{"compound": "IrCs2Cl4Br2", "space_group": "I4/mmm, no. 139", "system": "(100) slab, 3.7-Å-thick slab", "method": "DFT (PBEsol)", "mean density of states in a window of roughly ±0.2 eV centred on EF [states/eV per atom]": 0.965, "spin polarisation of the electronic states near the Fermi level [%]": -82.38, "largest atomic spin magnetic moment [μ_B]": 0.542}
{"compound": "Ga2Zn2Ca2Sr", "space_group": "R-3m, no. 166", "method": "DFT (PBEsol)", "mean density of states in a window of roughly ±0.2 eV centred on EF [states/eV per atom]": 0.397, "GH [GPa]": 26.21, "isotropic Young's modulus in the Voigt–Reuss–Hill (VRH) scheme [GPa]": 62.86, "second-order elastic constant C11 [GPa]": 93.87, "second-order elastic constant C12 [GPa]": 21.64, "second-order elastic constant C13 [GPa]": 21.96}
{"compound": "Li2GeZrSe4", "space_group": "P2/m", "system": "Cl substituting for Se (next to 1 Ge, 3 Li and 2 Zr), 1 in 16", "method": "r2SCAN meta-GGA", "substitution energy [eV]": -0.35}
{"compound": "MnNiN2", "space_group": "I-42d", "method": "HSE06 hybrid DFT", "mean density of states in a window of roughly ±0.4 eV centred on EF [states/eV per atom]": 0.518}
{"compound": "SO3", "space_group": "P21/c", "system": "B substituting for S, 1 in 8", "method": "HISS", "computed largest spacing between adjacent energy levels near the Fermi level [eV]": 3.765, "computed occupied-unoccupied gap [eV]": 3.584, "total spin moment per cell [μ_B]": 3, "largest atomic spin magnetic moment [μ_B]": 1.121}
{"compound": "W2Te3Se3", "space_group": "P-1, no. 2", "method": "HSE06 hybrid DFT", "computed VBM–CBM gap [eV]": 0.00}
{"compound": "W3GaAl3Ge2", "space_group": "C2", "system": "In substituting for Al (next to 3 Ga, 2 Ge and 5 W), 1 in 9", "method": "r2SCAN meta-GGA", "mean density of states in a window of roughly ±0.4 eV centred on EF [states/eV per atom]": 0.320}
{"compound": "GaNi4Ta", "space_group": "C2/m, no. 12", "system": "(010) slab, 15.5-Å-thick slab", "method": "DFT (PBEsol)", "mean density of states in a window of roughly ±0.2 eV centred on EF [states/eV per atom]": 0.657}
{"compound": "B20 AlPt", "system": "substitutional Si on the Pt site, 12.5% Si doping", "method": "r2SCAN meta-GGA", "mean density of states in a window of roughly ±0.4 eV centred on EF [states/eV per atom]": 0.249}
{"compound": "Pt3Cu4", "space_group": "R3", "method": "r2SCAN+SOC", "mean density of states in a window of roughly ±0.4 eV centred on EF [states/eV per atom]": 0.625}
{"compound": "TiPdNiAu", "space_group": "I-4m2", "system": "(100) surface, 7.7 Å film", "method": "r2SCAN+rVV10", "workfunction [eV]": 4.58}
{"compound": "BaMnFeP2", "system": "(100) film, about 8 Å thick, with V for the outermost Mn", "method": "r2SCAN meta-GGA", "remark": "doubtful", "workfunction [eV]": 3.53}
{"compound": "Sn2Al3CoY3", "space_group": "P-62m, no. 189", "method": "MACE-MPA-0 (machine-learned potential)", "K0 [GPa]": 79}
{"compound": "Ga2CoRu", "space_group": "Fm-3m, no. 225", "system": "(110) slab, 6.2-Å-thick slab", "method": "r2SCAN+rVV10", "remark": "doubtful", "net magnetic moment μ [Bohr magnetons per atom]": 0.31}
{"compound": "Ga2InPSb2", "space_group": "P3m1, no. 156", "method": "r2SCAN meta-GGA", "computed occupied-unoccupied gap [eV]": 0.000}
{"compound": "GaPtMg2Sr", "space_group": "I4mm, no. 107", "system": "(100) slab, 8.7-Å-thick slab", "method": "DFT (PBEsol)", "computed VBM–CBM gap [eV]": 0.00}
{"compound": "CoY2MgO6", "space_group": "R-3, no. 148", "system": "(11-20) slab, 5.4-Å-thick slab", "method": "SevenNet-0 (machine-learned potential)", "specific surface energy [J/m^2]": 0.76}
{"compound": "Al5Ni4Nb", "space_group": "P4/mmm, no. 123", "method": "MACE-MPA-0 (machine-learned potential)", "K0 [GPa]": 172}
{"compound": "CuAg6Au5", "space_group": "Immm, no. 71", "system": "(001) slab, 6.0-Å-thick slab", "method": "EAM (force field)", "specific surface energy [J/m^2]": 1.08}
{"compound": "La2Rh2Au", "space_group": "P4/mbm", "system": "neutral La interstitial, 30-atom cell, from the pure elements", "method": "DFT (PBEsol)", "ΔEf [eV]": 1.82}
{"compound": "orthorhombic lanthanum titanium trioxide", "space_group": "Pnma, no. 62", "system": "substitutional Ag on the Ti site, 1 out of 8", "method": "r2SCAN+SOC", "mean density of states in a window of roughly ±0.4 eV centred on EF [states/eV per atom]": 0.388}
{"compound": "Ga2RuMg", "space_group": "P2_1/c, no. 14", "system": "(010) slab, 7.4-Å-thick slab", "method": "r2SCAN meta-GGA", "specific surface energy [J/m^2]": 1.62}
{"compound": "ZnLiCl3", "space_group": "Cmc2_1, no. 36", "system": "2D form, 1-layer-thick film", "method": "rVV10", "CBM depth below vacuum [eV]": 3.55}
{"compound": "CuMoTiZr", "space_group": "F-43m, no. 216", "system": "substitutional Cr on the Ti site, 1 out of 8", "method": "r2SCAN+rVV10", "remark": "doubtful", "substitution energy [eV]": 1.16}
{"compound": "tin diselenide", "space_group": "R-3m, no. 166", "system": "2D form, number of layers: 5", "method": "PBEsol+D3(BJ)", "computed minimum direct band gap [eV]": 0.838, "experiment": "bulk SnSe2 (CdI2 type, P-3m1): smallest direct gap 1.97 eV (single crystal, 77 K, allowed direct transitions, optical absorption edge)"}
{"compound": "Ca2MgPt7P3", "space_group": "I-4m2", "system": "neutral Ca vacancy, 26-atom cell", "method": "DFT-LDA", "mean density of states in a window of roughly ±0.4 eV centred on EF [states/eV per atom]": 0.375}
{"compound": "Ti5Si3", "space_group": "P63/mcm", "system": "Cr substituting for Ti (15-fold site), 1 in 20", "method": "HSE06 hybrid DFT", "remark": "doubtful", "total spin moment per cell [μ_B]": 2.642}
{"compound": "Bi2Fe", "space_group": "I4/mcm, no. 140", "method": "DFT (PBEsol)", "mean density of states in a window of roughly ±0.2 eV centred on EF [states/eV per atom]": 0.941, "spin polarisation of the electronic states near the Fermi level [%]": -60.49, "GH [GPa]": 26.46, "isotropic Young's modulus in the Voigt–Reuss–Hill (VRH) scheme [GPa]": 71.32, "second-order elastic constant C11 [GPa]": 117.0, "second-order elastic constant C12 [GPa]": 48.81}
{"compound": "CaRu6P4", "space_group": "P-6m2", "system": "Se substituting for P (9-fold site), 1 in 12", "method": "MACE-MPA-0 (machine-learned potential)", "substitution energy [eV]": 2.51}
{"compound": "Sr7Ba2", "system": "(10-11)-cut slab, film thickness ~10 Å, {811}-oriented with respect to the parent cubic axes, Eu in place of the outermost Sr", "method": "HSE06 hybrid DFT", "computed VBM–CBM gap [eV]": 0.00}
{"compound": "MoSSe", "space_group": "R3m, no. 160", "system": "2D form, 1-layer-thick film", "method": "HISS", "computed minimum direct band gap [eV]": 2.202, "orientationally averaged effective hole mass (harmonic average) [m₀]": 0.500}
{"compound": "Pt2MnTa", "space_group": "I4/mmm, no. 139", "system": "(100) slab, 7.7-Å-thick slab", "method": "BEEF-vdW", "workfunction [eV]": 4.74}